First-principles data

Calculations on Tc replacing Zr in m-ZrO2 (charge -3, spin 1, about C1 symmetry, nucleus: Zr with 7 O at 2.05 to 2.29 Å, 3.19 Å from the atom with the most spin) with HSE (remark: hardly checked against measurements for such a metal; this charge is never the stable one; the ground state is unsure; the isotropic part lacks core polarization) yield an axial hyperfine parameter b of ⁹¹Zr (defined by A∥ = a + 2b) of 0.35 MHz.